## 4H-silicon carbide (P63mc), interstitial Mo atom (Mo(i)), 4H polytype, charge +3, spin 3/2, about C3v symmetry, nucleus: Si with 4 C at 1.88 to 1.91 Å, 3.69 Å from the atom with the most spin, mean of 3 alike
hybrid DFT (HSE06) results
remark: the ground state is unsure; the isotropic part lacks core polarization
isotropic ²⁹Si hyperfine coupling a: -2.63 MHz
axial ²⁹Si hyperfine coupling b (A∥ = a + 2b): -0.59 MHz